First-principles data

V$_{3}$NbFe$_{2}$ (P4/mmm) | DFT (LDA) | magnetic moment per atom 0.17 μB per atom
Co3Pd2 (P4/mmm) | optB88-vdW | magnetic moment per atom 1.20 μB per atom
Na2MnF6 (P-31m), spins alternating (11-20) planes | DFT (r2SCAN) | magnetic moment per atom 0.00 μB per atom
Co4PtCu (Pmm2) | optB88-vdW | magnetic moment per atom 1.13 μB per atom
MnCdAl$_{2}$ (I4/mmm), on the lattice of MnGaAl2 | DFT (r2SCAN) | magnetic moment per atom 0.46 μB per atom
Na$_{2}$FeH$_{4}$ (Fmmm), spins 120° spiral | DFT (r2SCAN) | magnetic moment per atom 0.00 μB per atom
Cu2GaFeO4 (P-6m2) | DFT (r2SCAN) | magnetic moment per atom 0.62 μB per atom
plutonium trifluoride (P6$_{3}$/mmc) | PBEsol+U+SOC | magnetic moment per atom 1.15 μB per atom
Ca2MnSbO6 (C2/m) | hybrid DFT (HSE06) (remark: not the ground state) | magnetic moment per atom 0.40 μB per atom
titanium (Pm-3n) | DFT-PBEsol | magnetic moment per atom 0.36 μB per atom
Fe$_{3}$GaC$_{2}$ (P6$_{3}$/mmc) | GAM | magnetic moment per atom 0.54 μB per atom
Co$_{4}$Pt$_{5}$ (I4/mmm) | rVV10 | magnetic moment per atom 0.97 μB per atom
HfTaMo$_{2}$O$_{8}$ (C2/m) | MS-PBEl | magnetic moment per atom 0.42 μB per atom
RhCo$_{7}$ (Fm-3m) | SOGGA | magnetic moment per atom 1.55 μB per atom
Cs$_{2}$CuMnI$_{5}$Cl (Fmm2), spins 120° spiral | DFT (r2SCAN) | magnetic moment per atom 0.00 μB per atom
Fe$_{4}$Co$_{3}$ (I4/mmm) | DFT (r2SCAN) | magnetic moment per atom 2.40 μB per atom
FeCo$_{5}$Al$_{2}$ (I4/mmm) | DFT (r2SCAN) | magnetic moment per atom 1.34 μB per atom
CsRbVF2Br4 (I-4m2) | MS2 | magnetic moment per atom 0.11 μB per atom
Ti$_{4}$CoCu$_{8}$Al$_{3}$ (P4/mmm), at 4 GPa | optB88-vdW | magnetic moment per atom 0.23 μB per atom
TiMn$_{2}$ (Fd-3m), spins up-up-down-down | DFT (LDA) | magnetic moment per atom 0.00 μB per atom
CoCu (C2) | WC | magnetic moment per atom 0.81 μB per atom
KMnBr$_{6}$ (R-3) | r²SCAN+SOC | magnetic moment per atom 0.35 μB per atom
BaSrLuFeO$_{6}$ (F-43m) | WC | magnetic moment per atom 0.30 μB per atom
FeAlO$_{4}$ (P2$_{1}$/c), on the lattice of RuAlO4 | DFT-PBEsol | magnetic moment per atom 0.50 μB per atom
Cu$_{2}$CrGeSe$_{4}$ (Pmn2$_{1}$) | hybrid DFT (HSE06) | magnetic moment per atom 0.50 μB per atom
thortveitite-type manganese pyrovanadate | hybrid DFT (HSE06) | magnetic moment per atom 0.91 μB per atom
Mn$_{3}$Ge (Pm-3m), +1.5% uniaxial strain along [001] | TM | magnetic moment per atom 1.32 μB per atom [experiment: unstrained Mn3Ge (D0_22, I4/mmm): saturation moment per atom = 0.23 μB (298 K, composition Mn3.4Ge)]
NaLi$_{2}$MoF$_{6}$ (R-3) | DFT-PBEsol | magnetic moment per atom 0.30 μB per atom
Hf$_{2}$CrIr$_{2}$CuGa$_{2}$ (P-4m2) | DFT (r2SCAN) | magnetic moment per atom 0.37 μB per atom
V2W2S7Te (P3m1) | r²SCAN+D3(BJ) | magnetic moment per atom 0.16 μB per atom
MnAu$_{2}$Ag$_{6}$ (P-1), -2% uniaxial strain along [100] | DFT (r2SCAN) | magnetic moment per atom 0.49 μB per atom
MoVPt$_{2}$S$_{8}$ (P2) | r²SCAN+rVV10 | magnetic moment per atom 0.08 μB per atom